amorphous form of InGaZnO4, Zn atom (neighbours O at 1.92, 2.00 and 2.08 Å; H at 1.69 Å; nearest metal Ga at 2.99 Å; 1.69 Å from the defect) at an O vacancy holding two H (charge 0; as two H on metals; the missing O was bonded to 1 Ga and 2 Zn; nearest metals Zn at 1.5 Å, Zn at 2.7 Å, Zn at 2.8 Å, Zn at 3.5 Å and Ga at 3.5 Å) by LAK ΔSCF on r2SCAN geometries (remark: not checked against measurements; a learned potential made the glass; the structure isn't a minimum in HSE06; includes a lasting rearrangement of the glass) → Zn 2p core-level binding energy shift relative to the Zn average in the defect-free film 0.11 eV